Computed values

At the hybrid DFT (HSE06) level, Ag4Cd2Si2SeSTe6 in P1 shows an average Se nearest-neighbor distance of 2.337 Å.
According to hybrid DFT (HSE06), LaSSe in Cm has an average Se nearest-neighbor distance of 2.575 Å and an average S nearest-neighbor distance of 2.529 Å.
According to DFT (r2SCAN), Ba2VSe4 in P21/m has an average Se nearest-neighbor distance of 2.333 Å.
According to DFT (PBEsol), Ba2S3Se2Si in Cm has an average Se nearest-neighbor distance of 2.378 Å and an average S nearest-neighbor distance of 2.106 Å.